Calculations on rhombohedral B3 Bi1 O3 S3 (space group R3) (temperature: 300, carriers: electrons, doping: 19) with AMSET in r²SCAN with spin-orbit coupling yield a Seebeck coefficient with 10¹⁹ electrons per cm³ at 300 K by AMSET of -271 μV/K.